Calculated properties

Sc$_{4}$Ni$_{2}$CuGa [R-3m] was studied in r2SCAN meta-GGA, where its ε′(633 nm) equals 2.6 and its imaginary part of the relative permittivity at 633 nm equals 7.9.